Computed values

Measurements on H4IN (Fm-3m) find a formation enthalpy of -201.4 kJ/mol (298 K). According to r²SCAN+D3(BJ), gamma-H₄IN has a formation energy from the elements of -0.57 eV atom⁻¹.
According to PET-OMAD-S (machine-learned potential), Al2LaSi2 in P4/mmm has a formation energy from the elements of -0.40 eV atom⁻¹.
At the SG4 level, AsCdPSn in Ama2 (C2 order with 58% unlike pairs) (remark: doubtful: it includes the strain energy of another functional's geometry) shows a formation energy from the elements of -0.03 eV atom⁻¹.
At the HSE06 hybrid DFT level, Ag₂Cl₂I₂Mg in I4/mmm (at 1.5 GPa) shows a cell volume per atom of 27.1 Å³ per atom.
At the PET-OMat-S (machine-learned potential) level, NbRu₂Zn in Fm-3m shows a formation energy from the elements of -0.22 eV atom⁻¹.
According to r2SCAN meta-GGA, AlCd₄Hf₅ in P4/mmm has a cell volume per atom of 20.3 Å³ per atom.
According to HSE06+D3, Te2O2SeS in Pm (+2% biaxial strain in the (001) plane) has a theoretical E_g^dir of 2.258 eV and a median energy of optical excitations of 5.117 eV.
At the AM05 level, V6Ga2C in P4/mmm shows a DOS near E_F (about ±0.2 eV) of 0.729 states/eV per atom.